Simulation summary

rev-vdW-DF2 predicts that the reaction chain-C6* → CCCC* + C2* on Ru(0001) (chain-C6: a chain of bare carbon atoms) (remark: not checked against measurements) has a reaction energy (each species adsorbed separately) of 0.01 eV.
r²SCAN+rVV10 gives the etch step (*N)2SiF2 + HF(g) + NH3(g) → (*N)SiF3 + *NH + NH3(g) (HF breaking the Si-N back bond, with NH3 as the proton's relay; once the site has reacted with 1 HF) on amorphous Si3N4 with surface concentrations [F] = 4.3 nm⁻² and [NH] = 4.3 nm⁻² (Si center, neighbors before reaction F (1.58 Å), F (1.58 Å), N (1.72 Å) and N (1.74 Å), scission of the 1.72 Å bond, 1.16 nm² cell) (remark: not checked against measurements; its edge-sharing tetrahedra may be unusually reactive; one patch of a glass that a learned potential made; one site of one small amorphous model; the surface is metastable, as it has a lower form) a reaction energy (from the separated reactants to the separated products) of -1.09 eV and a reaction energy (from the separated reactants to the adsorbed products, before desorption) of -1.53 eV.
RPBE//r²SCAN+rVV10 gives the etch step *MoF4 + *F → MoF5(g) (the Mo is an adatom, and takes F from the terrace) on Mo(110) with 0.9 F per nm² on its terrace (1.12 nm² cell) (remark: not checked against measurements; the open-shell product is less sure) a reaction energy (to the separated products) of 3.07 eV, a desorption energy of the gaseous product of 1.97 eV and a desorption energy of the gaseous product (from its lowest adsorbed form found) of 2.61 eV.
RPBE//rev-vdW-DF2 predicts that the surface reaction cyclo[CCH2CH2CHCHCH2CH2CH](ads) → cyclo[CCH2CH2CHCCH2CH2CH](ads) + H(ads) on Ir(111) (remark: not checked against measurements) has a reaction energy (each species adsorbed separately) of -0.28 eV.
ωB97M-V//r²SCAN+rVV10 predicts that the reaction O-Hf(NEt2)3* → O-Hf(NHEt)(NEt2)2* + CH2=CH2 (alkene elimination; following O-H* + Hf(NEt2)4 → O-Hf(NEt2)3* + HNEt2; the grafted Hf is bonded to one O and one OH of the surface) on α-cristobalite SiO2(101) with 4.9 single silanols per nm² (1.63 nm² cell) (remark: not checked against measurements) has a reaction energy (to the separated products) of 1.19 eV, a reaction energy (to the separated products, at the best site found) of 0.83 eV, a reaction energy (to the adsorbed products, before desorption) of 0.78 eV and a desorption energy of the gaseous product of 0.41 eV.
r²SCAN+rVV10 gives the reaction Mo(CO)6 → Mo(CO)5* + CO* at a full inhibitor layer of butanal (bound by butanal → C4H7O* + ½ H2; 4.0 per nm²) on clean W(110) surface (1.48 nm² supercell) (remark: not checked against measurements; the inhibitors move aside, over an unknown barrier) a reaction energy (from the separated reactants to the adsorbed products) of -0.69 eV.
rev-vdW-DF2 predicts that the loss of one H atom from adsorbed CH2C(C)O to the Rh(211) surface, leaving CHC(C)O* and H* (remark: not checked against measurements) has a reaction energy (each species adsorbed separately) of 0.10 eV.